{"formula": "hydroxylated α-cristobalite SiO2(101) (single silanols, 4.9 OH/nm²)", "case": "C atom (in C4H12NO3Si; bonded to N and 3 C) of the adsorbed product of the step O-SiH2(NHtBu)* + O3 → O-SiH(NHtBu)(OOOH)* (earlier: SiH2(NHtBu)2 binds at O-H and loses NHtBu as tBuNH2), adsorbed at an areal density of 0.61/nm²", "xc": "HSE06 ΔSCF on r2SCAN+rVV10 geometries", "remark": "its lab check passed, but had no case like this; the product may have lower forms", "EB(C 1s) (adsorbate-free surface E_vac = 0, calibrated to one experimental line) [eV]": 291.71}